Calculated properties

monoclinic Ni₅Sn (No. 12) / GGA-PBEsol / volume: 11.8 A^3/atom
cubic MnCo (No. 221), +1.5% uniaxial deformation along [001] / GGA-PBEsol / volume: 11.1 A^3/atom
tetragonal TiNbPb₂As₂ (No. 99) / HSE / volume: 21.0 A^3/atom
trigonal Au₄Ga₃P₃ (No. 156) / HSE / volume: 18.8 A^3/atom
BaAgAlGa2 (Imm2) / GGA-PBEsol / volume: 22.2 A^3/atom
Sr2CaMgCu4Sb4 (C2/m), -1% biaxial strain in the (001) plane / r²SCAN / volume: 23.4 A^3/atom
hexagonal molybdenum diselenide (No. 187), under 0.5 GPa / r²SCAN+D3(BJ) / volume: 22.0 A^3/atom
cubic ordered Zr₀.₅Ti₀.₅Ir₃ (No. 225), -0.8% uniaxial deformation along [001] / TM / volume: 14.7 A^3/atom